Simulation summary

| compound | space group | system | theory | remark | result |
|---|---|---|---|---|---|
| hexagonal La2O3 | P-3m1 | Cu on La's site, net spin 1 μB at charge +1 and 0 μB at charge 0 | HISS | it has rearranged away from the named sites; the same atoms are lower as another defect; such values missed their lab check | lattice relaxation energy in charge state +1, starting from the relaxed structure of charge state 0 1.13 eV; Huang-Rhys parameter for charge state +1, from the relaxed geometry of charge state 0 42; effective vibrational energy ħΩ of the charge +1 state along the +1/0 configuration coordinate 22 meV; lattice relaxation energy in charge state 0, starting from the relaxed structure of charge state +1 1.25 eV; Huang-Rhys parameter for charge state 0, from the relaxed geometry of charge state +1 43; effective vibrational energy ħΩ of the charge 0 state along the +1/0 configuration coordinate 25 meV |
| [Ce(H2O)8]³⁺(aq) + C4H4O5²⁻(aq) ⇌ [Ce(C4H4O5)(H2O)6]⁺(aq) + 2 H2O | - | ligand, in any protonation state: L-malate | ωB97M-V/C-PCM//B3LYP-D4 with no outer waters | the same calculation in ωB97M-V/SMD missed its lab check | log stability constant (log₁₀ K) at 25 °C 26.6 |
| hydroxylated monoclinic ZrO2(001), with 7.5 bridging OH per nm² | - | reaction O-H* + TaCl5 → O-TaCl4* + HCl (first ligand exchange), 1.07 nm² cell | r2SCAN+rVV10 | - | Ta–O interatomic distance for the new bond in the product structure 1.84 angstrom |
| AlAs | F-43m, cubic | interstitial hydrogen at the 90° Shockley partial with an arsenic core, Burgers vector 1/6⟨112⟩, line along ⟨110⟩, glide plane (111), core structure: glide set, with the double-period reconstruction, one defect per 16.1 Å of line | r²SCAN | this method missed its lab check in Si; includes the potential of a charged line, which depends on the cell | Eb to the dislocation (Eb > 0 attractive), EF − E_VBM = 0.78 eV 1.26 eV; Eb to the dislocation (Eb > 0 attractive), EF − E_VBM = 1.18 eV 1.50 eV |
| HfSiO4 | I4_1/amd, tetragonal | Ti_Hf-V_O pair, charge -2, spin 1, about Cs symmetry, nucleus: Ti with 6 O at 2.21 to 2.55 Å, part of the defect and with the most spin | DD-PBE0 on HSE06 geometries | transition-metal guests' couplings missed their lab check; much of the isotropic part may be the PAW potential's error; the orbital term is left out, and may be large | isotropic hyperfine parameter a for ⁴⁷Ti 37.1 MHz |
| rutile SnO2 | - | Hg_Sn, charge +1, spin 1/2, about C2h symmetry, nucleus: Sn with 6 O at 2.04 to 2.13 Å, 3.88 Å from the atom with the most spin, mean of 2 alike | DD-PBE0 on HSE06 geometries | - | N↑ − N↓ in the atom's Voronoi cell 0.000 electrons |
| aqueous-phase scission of the silicon–nitrogen bond in SiF3-NHSi(CH3)3 (a molecular model for SiCN) by H3PO4 | - | 3 additional explicit H₂O, etchant at 1 mol L⁻¹, associative reaction path | LC-ωPBE-D3(BJ)/SMD//B3LYP-D4 | this method missed its lab check | Gibbs free energy of the reactant complex relative to the separated reactants at 25 °C 31.7 kJ/mol; free-energy difference at 25 °C (first intermediate, an adduct, minus separated reactants) 12.2 kJ/mol; relative free energy of the second transition structure (H transfer) at 25 °C, with the sum of the isolated reactants set to zero 16.7 kJ/mol; relative free energy at 25 °C of the adduct formed as the second intermediate, with the sum of the isolated reactants set to zero -15.6 kJ/mol; relative Gibbs energy of the third transition state (Si-O bond formation, 25 °C, separated reactants = 0) 2.6 kJ/mol; G(INT3, adduct) − G(separated reactants) at 25 °C -42.4 kJ/mol |
| the reaction Ru(C2H5)Cp(CO)2* → RuCp(CO)2* + C2H5* on Ru(10-15) precovered with 4.1 C2H5 per nm² | - | 1.69 nm² cell | harmonic transition-state theory on RPBE//rev-vdW-DF2 | any barrier to entering the layer is left out; may be too fast, as any rise to the separated fragments isn't counted | log₁₀ of the reaction probability per gas-surface collision at 300 °C, without blocking by the layer -21.7 |